First-principles data

crystal  case  theory  remark  H binding energy relative to interstitial H 5.8 Å into a-InGaZnO$_4$, positive if bound, E$_F$ at the VBM of a-InGaZnO$_4$ [eV]  energy to release H to an interstitial site 5.8 Å into amorphous InGaZnO$_4$, Fermi level at mid-gap of amorphous InGaZnO$_4$ [eV]  energy to release H to an interstitial site 5.8 Å into amorphous InGaZnO$_4$, Fermi level at the CBM of amorphous InGaZnO$_4$ [eV]
C_O-H complex near the a-HfO$_2$/a-InGaZnO$_4$ interface  1.0 Å into the amorphous InGaZnO4 from interface 2  r2SCAN  one site in one model; includes a wider rearrangement of the stack; the passivant doesn't stay bonded at the defect; an unsure charge correction; not checked against measurements  -0.81  -0.81  -0.47